Simulation summary

Ru$_{2}$CaBa$_{3}$O$_{9}$ (#164), Hf$_\text{Ba}$ defect (site 1 of 2), 1/6 substitution
functional: LAK
remark: doubtful: the average over energy may be far from the value at the Fermi level itself, and can even change the other way
density of states within about 0.4 eV of the Fermi level: 0.633 states/eV per atom